Ir(111)-supported Mo5 cluster, lowest total energy among the structures sampled, no cluster-surface reaction by DFT-PBEsol (remark: the same calculation in r2SCAN+rVV10 missed its lab check) => energy gain per atom on clustering of isolated adatoms (positive if clustering is favorable) 0.43 eV, E_f/atom, referenced to the bulk metal 0.85 eV, binding energy per atom relative to free atoms (positive = bound) 6.27 eV, energy cost of dividing into two surface-bound clusters with 3 and 2 atoms 1.04 eV
amorphous phase of In-Ga-Zn-O with 3:2:1 cation stoichiometry, Ga atom (bonded to 4 O; 3.39 Å from the defect) at an O vacancy (charge 0; the missing O was bonded to 2 In and 1 Ga; nearest metals In at 1.7 Å, In at 1.8 Å, Ga at 2.4 Å, In at 3.0 Å and Ga at 3.4 Å) by HSE06 on r²SCAN geometries (remark: such values missed their lab check; a learned potential made the glass) => quadrupole interaction constant C_Q of the ⁷¹Ga nucleus 15.7 MHz
Rh–Os pair (neutral atoms, isolated), for the lowest-energy unrestricted determinant found by scalar-relativistic LDA (remark: unlike r2SCAN's) => number of excess majority-spin electrons at a distance of 0.7 Å 3, number of excess majority-spin electrons at a distance of 1 Å 1, number of excess majority-spin electrons at a distance of 1.8 Å 1
beta-trisilicon tetranitride in P63/m, silicon–nitrogen divacancy, nitrogen site having 3 silicon neighbours, mean distance 1.74 Å, excess of spin-up over spin-down worth 0 μB at charge -1 and 1 μB at charge -2, charge -2 relaxed to a metastable form by HISS (remark: a lower electronic state was found; one charge is never the lowest (negative U); such values missed their lab check) => vertical optical emission energy, conduction band to defect, charge -1 before capture 0.15 eV, vertical photoionization energy for electron emission from charge state -2 6.51 eV, vertical emission energy for radiative capture of a hole by the defect in charge state -2 0.12 eV, vertical excitation energy from the VBM to the defect level, initial charge state -1 6.47 eV
amorphous phase of In-Ga-Zn-O with 10:1:1 cation stoichiometry, In atom (bonded to 5 O at 2.06 to 2.33 Å), quenched sample no. 1, free of defects by HSE06 on r²SCAN geometries (remark: such values missed their lab check, which had only other elements; a learned potential made the glass; the sign means little, as η is near 1) => ¹¹⁵In quadrupolar coupling constant C_Q -340 MHz
hydroxylated monoclinic ZrO2(-111) with 4.5 bridging OH nm⁻², tetrakis(dimethylamido)hafnium adsorbed on a full inhibitor layer of trimethoxy(propyl)silane (bound by Si(nPr)(OMe)3 + H* → SiC5H13O2* + CH4O; 2.3 per nm²), A = 1.33 nm², P = 10 Pa by transition-state theory on r²SCAN+rVV10 (remark: not checked against measurements; with estimated vibrations) => common logarithm of the fraction of sites occupied by the intact molecule at equilibrium at 250 °C, disregarding reactions -9.6
filled β-Mn-type Mo3Re2C, after r2SCAN structural relaxation by r²SCAN + Boltzmann transport with a constant mean free path (remark: not checked against measurements) => transverse orbital magnetoresistance Δρ/ρ at Bλ = 100 T nm (averaged over three axes) 4.6 %, transverse orbital magnetoresistance Δρ/ρ at Bλ = 1000 T nm (averaged over three axes) 88 %, longitudinal orbital MR (three-axis average, field × mean free path = 100 T nm) 3.0 %, longitudinal orbital MR (three-axis average, field × mean free path = 1000 T nm) 38 %
periclase (magnesium monoxide), oxygen-site arsenic, q = +1, 2 unpaired spins, without phonon-carrier scattering by PBEsol (partly with r²SCAN force constants) + T-matrix and Boltzmann transport (remark: the same calculation in r2SCAN missed its lab check on dopants that give free carriers; the defect's scattering is probably a little low; leaves out scattering by the defect's spin or reorientation) => lattice thermal conductivity (LTC) with 1 × 10^17 defects/cm^3 at T = 300 K 54.2 W/m-K, lattice thermal conductivity at 300 K for a defect concentration of 1 × 10¹⁸ cm⁻³ 53.7 W/m-K, phonon contribution to the thermal conductivity at 300 K with 1 × 10¹⁹ defects per cm³ 50.0 W/m-K, κ_L at 300 K with 1 × 10²⁰ defects/cm³ 33.8 W/m-K, k_L (300 K, defect conc. 1e21 cm⁻³) 13.8 W/m-K